DFT results

1. Zn2HgCs2SiTe6 (C2/c): r2SCAN+rVV10 density 5.32 g/cm³, energy above competing phases 13 meV/atom, cohesive energy 2.75 eV/atom